Simulation summary

Calculations on GdIn3Ga8F36 [No. 164] with PBE0 yield a ρ of 4.00 g/cc and an energy above the convex hull of competing phases of 20 meV atom⁻¹. Calculations on a (011) slab of CoRuP2 [No. 26] (without spin polarization) with r²SCAN yield a surface energy of 1.5 J m-2. Calculations on K6FeSb5S12 [C2] with r2SCAN+rVV10 yield a cell volume per atom of 28 Å³/atom. With r²SCAN, we obtain for a (001) slab of TaCd6Al2 [No. 139] a workfunction of 4.2 eV. With r2SCAN+rVV10, we obtain for GaAlSe3 [No. 159] an exfoliation energy per unit area of 18.3 meV Å⁻². Calculations on Ca2Fe10O17 [No. 150] with r2SCAN+U yield a K0 of 157 GPa. Calculations on a (110) slab of Th2InSb [No. 225] with r2SCAN+rVV10 yield a workfunction of 3.8 eV. With r²SCAN, we obtain for LaAg5In [No. 62] a magnetization M of 0.0 μB/atom. With r²SCAN, we obtain for CoIrSi [Pnma] a magnetization M of 0.5 μB/atom. With r²SCAN, we obtain for a (0001) slab of Li2MgZr2N4 [No. 166] an ionization energy of 2.4 eV. Calculations on Ca12Gd5AlTa6O36 [P-1] with r²SCAN yield an E_form of -3.4 eV per atom. With r²SCAN, we obtain for a (100) slab of Gd2MgGeO6 [No. 14] a surface energy of 1.5 J m-2. Calculations on PdGeTeO6 [C2] (no spin) with r²SCAN yield a ρ of 6.36 g/cc and a cohesive energy per atom of 4.10 eV per atom. With r²SCAN, we obtain for a (101) slab of V3WO10 [No. 6] a surface energy of 0.3 J m-2. With r²SCAN, we obtain for SrPdF6 [No. 148] a cell volume per atom of 15 Å³/atom. With the study of doping limits (r2SCAN+rVV10, against HSE06's band edges), we obtain for NaCu2ScSi2Se6 [No. 5] an n-type Fermi-level limit below EC of 1.21 eV. Calculations on RbGaGe4Se10 [No. 2] with r2SCAN+rVV10 yield a modulus of rigidity of 6 GPa and an elastic modulus (E) of 16 GPa. Calculations on a (101) slab of TaCoSi [No. 62] (without spin polarization) with PBEsol yield a workfunction of 4.3 eV. Calculations on FeCoB [No. 46] with r²SCAN yield a maximum local magnetic moment of 2.51 Bohr magnetons, a net magnetization of 1.63 T, a magnitude of the spin polarisation of the Fermi-level density of states of 60 % and an energy gain of the FM state over the most stable alternative spin configuration of 141 meV per magnetic atom. Calculations on the (100) surface of SrTa2O6 [P4/m] with r²SCAN yield a surface energy of 1.2 J m-2. Calculations on CsHf5Zr2N8 [No. 166] with r²SCAN yield an E_form of -1.7 eV per atom. Calculations on a (001) slab of OsSeS [No. 29] with r²SCAN yield a surface energy of 1.3 J m-2. Calculations on KCa6V4O17 [R-3m] with r2SCAN+U (remark: the magnetic order is undecided) yield a maximum local magnetic moment of 0.89 Bohr magnetons, a net magnetization of 0.03 T and an energy gain of the FM state over the most stable alternative spin configuration of 0.0 meV per magnetic atom. Calculations on Ni5Mo9O32 [No. 3] with r2SCAN+U+rVV10 yield a ρ of 5.43 g/cc and an energy above the convex hull of competing phases of 43 meV atom⁻¹.